Simulation summary

[DFT (PBEsol)] orthorhombic Ta-Ni compound TaNi5 (Cmmm): bulk modulus = 237 GPa
[r2SCAN+rVV10] monoclinic Pt2Se4Te2V (C2/m): bulk modulus = 47 GPa
[DFT (PBEsol)] cubic barium bismuth oxide Ba2BiO6 (Fm-3m): bulk modulus = 52 GPa
[DFT (PBEsol)] rhombohedral Ca-Ag-Zn compound CaAgZn2 (R-3m): bulk modulus = 47 GPa
[PET-OMAD-S (machine-learned potential)] tetragonal AgCuHgSe4Si (I-4): bulk modulus = 61 GPa
[DFT (r2SCAN)] cubic Mg-Nb-Ru-Ir compound MgNbRuIr (F-43m): bulk modulus = 222 GPa
[BEEF-vdW] cubic Hf-Zr-Mo-Au compound HfZrMoAu (F-43m): bulk modulus = 150 GPa
[DFT (PBEsol)] tetragonal AlLiO4Si (I-4): bulk modulus = 65 GPa